optB88-vdW//rev-vdW-DF2 gives the elementary step AlH(CH₃)₂* → AlH(CH₃)* + CH₃* on RhAl(110) (Al/Rh termination) precovered with 5.9 Cl per nm² (simulation cell of 1.01 nm² in the surface plane) (remark: the same calculation in rev-vdW-DF2 missed its lab check on clean surfaces' barriers; the layer rearranges into a higher form than its reference, and a lower one may exist; no saddle, and the path may rise further) a peak energy of the proposed pathway relative to the adsorbed products at infinite separation of 0.44 eV and a barrier along the proposed path, relative to the gas-phase reactant of -1.75 eV.
RPBE//rev-vdW-DF2 gives bond cleavage in O₃* to yield O₂* and O* on Ir(111) with an acetylacetonate adlayer of 1.9 ligands nm⁻² (1.61 nm² cell, acac: acetylacetonate) (remark: an adsorbed state may be short-lived; no saddle was found on the path) a peak energy of the proposed pathway relative to the adsorbed products at infinite separation of 2.15 eV.
RPBE//rev-vdW-DF2 gives the reaction Ni(CH₂CHCH₂)* → Ni(CH₂CCH₂)* + H* on Ni-terminated δ-Ni₂Si(100) (axes b < a < c) precovered with 8.6 SiCl per nm² (simulation cell of 1.05 nm² in the surface plane) (remark: an adsorbed state may be short-lived; the layer has a lower arrangement that the search missed; counts from the reactant's rearranged layer; the top may be too high, as its layer is in a higher form than the reactant's; a lower path may have been missed; no saddle, and the path may rise further) a peak energy of the proposed pathway relative to the adsorbed products at infinite separation of 2.75 eV.
rev-vdW-DF2 predicts that the reaction SiH2Cl2* → SiHCl2* + H* on Ru/Si-terminated CsCl-type RuSi(110) precovered with 12.3 O per nm² (0.97 nm² cell) (remark: this method missed its lab check on clean surfaces' barriers; the surface itself rearranges; the layer rearranges into a lower form than its reference; an adsorbed state may be short-lived; the layer has a lower arrangement that the search missed; the search may have missed a lower arrangement of the layer; may include a further rebuilding of the surface; no saddle, and the path may rise further) has a peak energy of the proposed pathway relative to the adsorbed products at infinite separation of 0.33 eV.
rev-vdW-DF2 gives the reaction Al(CH3)3* → Al(CH3)2* + CH3* on Al-terminated γ-TiAl(110) precovered with 3.7 CH3CH(CH3)O per nm² (simulation cell of 1.37 nm² in the surface plane) (remark: this method missed its lab check on clean surfaces' barriers; the layer rearranges into a higher form than its reference, and a lower one may exist; the search may have missed a lower arrangement of the layer; the barrier may be far too high, as the top wasn't joined to the reactant; no saddle, as the path falls straight to the products) a peak energy of the proposed pathway relative to the adsorbed products at infinite separation of 1.47 eV and a barrier along the proposed path, relative to the gas-phase reactant of 0.16 eV.
RPBE//rev-vdW-DF2 predicts that the reaction Si3H8* → SiH3SiH2SiH2* + H* on Si-terminated TaSi2(10-12) precovered with 6.5 I per nm² (1.53 nm² cell) (remark: the surface itself rearranges; an adsorbed state may be short-lived; the search may have missed a lower arrangement of the layer; the barrier may be far too high, as the top wasn't joined to the reactant; no saddle, as the path falls straight to the products; further bonds break past the saddle) has a peak energy of the proposed pathway relative to the adsorbed products at infinite separation of 1.08 eV.